First-principles data

trigonal KAl(SO₄)₂ in P-3m1
functional: an optimally tuned hybrid (PBE-based)
computed smallest vertical gap minus fundamental gap at the optimally tuned hybrid level: 0.06 eV
optimally tuned short-range exact-exchange fraction: 42.8 %
spread of the Wannier function used for tuning: 3.00 Å²